DFT results

Pr2MgNi2 [P4/mbm]
functional: DFT-r2SCAN
volume: 22.2 Å³/atom

MgCu₂SiSeS₃(010) surface [Pmn2₁]
functional: DFT-r2SCAN
ionization potential: 5.12 eV